Simulation summary

At the r2SCAN+D3(BJ) level, In substituting for Pt (next to 6 Se) in PtSeTe [C2/m] (25% In) (remark: doubtful: two programs disagree under rev-vdW-DF2) shows a unit cell dimension a of 12.48 Å.